{"formula": "BeP2", "sg": "No. 14", "case": "+0.5% biaxial strain in the (010) plane", "xc": "DFT-r2SCAN", "remark": "doubtful", "electron effective mass [mₑ]": 0.48}
{"formula": "CuNbO3", "sg": "No. 12", "case": "+1.5% uniaxial strain along [001]", "xc": "DFT-r2SCAN", "strain energy Es [meV atom⁻¹]": 0.557, "uniaxial normal stress (compression negative) [GPa]": 1.198}
{"formula": "ordered Mg0.5Zn0.5SiO3", "sg": "No. 156", "xc": "MACE-MPA-0 (machine-learned potential)", "elastic stiffness constant C11 [GPa]": 74.13, "elastic stiffness constant C12 [GPa]": 302.1, "elastic stiffness constant C13 [GPa]": 111.5, "elastic stiffness constant C33 [GPa]": 375.9, "elastic stiffness constant C44 [GPa]": 66.08}
{"formula": "MnAuPd", "sg": "No. 107", "xc": "DFT-PBEsol", "remark": "not the ground state", "magnetic moment per atom [μ_B/atom]": 1.35}